First-principles data

* InGaO3(11-20)/AgGaS2(101) stack: r²SCAN+rVV10 work of separation 1.06 J/m^2, shortest nearest-neighbor distance across the interface 1.79 Å, interface dipole potential -1.36 eV
* F-43m CdTe(110) on I4mm BaSrTi2O6(100) [perovskite (110)]: r²SCAN+rVV10 work of separation 0.568 J/m^2, shortest nearest-neighbor distance across the interface 2.22 Å, interface dipole potential 0.715 eV
* Ir2P(100)/SrRuO3(010) stack: r²SCAN+rVV10 work of separation 3.21 J/m^2, shortest nearest-neighbor distance across the interface 2.05 Å, contact potential difference Φ(film) − Φ(substrate) 0.398 eV
* Im-3m W(100) on Pm-3m SrTl(100), fit 2: r²SCAN+rVV10 work of separation 2.78 J/m^2, shortest nearest-neighbor distance across the interface 2.81 Å, contact potential difference Φ(film) − Φ(substrate) 0.520 eV